First-principles data

Compound; Case; Method; Remark; Result
fluorinated ZnO(10-10) in the wurtzite structure, 11.9×10¹⁴ F/cm²; ligand transfer F* + WCl6 → Cl* + WFCl5, which hands Cl to a top Zn atom (originally bonded to 4 F and 1 O), lateral cell area of 1.34 nm²; r2SCAN+rVV10; the surface is metastable, as it has a lower form; "zero-point energy contribution to the activation energy from the adsorbed state 0.00 eV; zero-point energy correction to the transition-state energy, relative to the separated reactants 0.01 eV; zero-point energy contribution to the adsorption energy prior to reaction 0.02 eV; difference in zero-point vibrational energy between the separated products and the separated reactants 0.00 eV"
bare IrO2(110); etch step SF6(g) → 3 F (each on 1 Ir) + SF3 (on 1 O) (SF6 breaking its S-F bond), 1.20 nm² cell; r2SCAN+rVV10; a structure isn't fully relaxed; "zero-point energy contribution to the activation energy from the adsorbed state -0.08 eV; zero-point energy correction to the transition-state energy, relative to the separated reactants -0.06 eV; ZPE correction to the reaction energy (separated reactants → product) -0.07 eV"
chlorinated α-Al2O3(0001) with surface densities of 5.1 nm⁻² terminal Cl and 5.1 nm⁻² bridging OH; reaction O-H* + Zr(NMe2)4 → O-Zr(NMe2)3* + HNMe2 (first ligand exchange), 1.37 nm² slab cell; r2SCAN+rVV10; -; "zero-point correction to the activation barrier from an intermediate -0.04 eV; zero-point energy correction to the transition-state energy relative to the separated reactants 0.07 eV; ZPE contribution to the adsorption energy of the precursor state before reaction 0.07 eV"
α-cristobalite SiO2(101) with a single-silanol density of 4.9 nm⁻²; "reaction O-In(acac)2* + H2O → O-In(OH)(acac)* + Hacac (co-reactant's ligand exchange; following O-H* + In(acac)3 → O-In(acac)2* + Hacac; the grafted In is bonded to one O and one OH of the surface), periodic cell with a 1.63 nm² cross section"; r2SCAN+rVV10; -; "zero-point vibrational energy (ZPVE) correction to the barrier from the adsorbed state -0.15 eV; zero-point energy correction to the transition-state energy relative to the separated reactants -0.03 eV; zero-point vibrational energy (ZPVE) correction to the adsorption energy prior to reaction 0.12 eV; vibrational zero-point energy of the separated products relative to the separated reactants 0.07 eV"
fluorinated (111) surface of cubic bixbyite In2O3, 3.4 F atoms/nm²; ligand transfer F* + SnCl4 → Cl* + SnFCl3, which hands Cl to a top In atom (originally bonded to 3 O and 3 F), lateral cell area of 1.78 nm²; r2SCAN+rVV10; the reagent may bind far more strongly at the surface's O; "zero-point energy contribution to the activation energy from the adsorbed state -0.01 eV; zero-point energy contribution to the adsorption energy prior to reaction 0.05 eV"
(111)-oriented silicon in which every top surface atom carries one H atom; "etch step (*Si)SiI3 + I2(g) → *SiI + SiI4(g) (I2 breaking the last Si-Si back bond; once the site has reacted with 2 HI), periodic slab with a lateral area of 1.15 nm²"; r2SCAN+rVV10; "other bonds change too; the etchant has already bound at the start; the saddle may be that of another motion"; "zero-point correction to the activation barrier (from an intermediate) -0.03 eV; ZPE correction to the transition-state energy relative to the separated reactants -0.02 eV"
Ta(110) at a terrace loading of 3.3 Cl/nm²; etch step *TaOCl2 + *Cl → TaOCl3(g) (the Ta is an adatom, and takes Cl from the terrace), lateral cell area of 1.23 nm²; r2SCAN+rVV10; -; "ΔZPE of the barrier -0.01 eV; ZPE correction to ΔE_r to the separated products -0.01 eV"
uncovered Pd(111) surface; reaction WF6 → WF5* + F* (dissociative adsorption), 1.05 nm² slab cell; r2SCAN+rVV10; r2SCAN+rVV10's magnetism here may be an artefact; "ZPE contribution to the surface reaction barrier E_a, referenced to the adsorbed reactant -0.01 eV; zero-point energy correction to the transition-state energy relative to the separated reactants -0.03 eV; ZPE contribution to the adsorption energy of the precursor state before reaction -0.01 eV; ZPE correction to the reaction energy, separated reactants → product -0.03 eV"